Simulation summary

Within LAK on r2SCAN geometries, a Ga atom (bonded to 5 O; 2.90 Å from the defect) at an O vacancy holding two H (charge +2; as one H on metal and a hydroxyl; the missing O was bonded to 3 Ga; nearest metals Ga at 1.8 Å, Ga at 2.0 Å, Ga at 2.2 Å, Ga at 3.1 Å and Zn at 3.6 Å) in a-Ga-Zn-O (cation ratio Ga:Zn = 5:1) (remark: such values missed their lab check; a learned potential made the glass) is found to have a ⁷¹Ga QCC (C_Q) of 20.8 MHz.